RuCoNi6Si8 (space group Pm), Ge_Si center (site 7 of 8), on 1 of 16 sublattice sites by rev-vdW-DF2 (remark: doubtful: it includes the strain energy of another functional's geometry) -> substitution energy 0.59 eV
YNb2Pd9 (space group P4/mmm), Ta substituting for Nb, 1 in 8 by rMS-RPBEl (remark: doubtful: it includes the strain energy of another functional's geometry) -> substitution energy -0.16 eV
Sr2CuSi (space group R3m), Ca substituting for Sr (site 2 of 2), 1 in 26 by PET-OMAD-S (machine-learned potential) -> substitution energy -0.65 eV
Pt3NiAl5 (space group P3m1), Pb_Al center (site 4 of 5), on 1 of 20 sublattice sites by MS-PBEl (remark: doubtful: it includes the strain energy of another functional's geometry) -> substitution energy 1.77 eV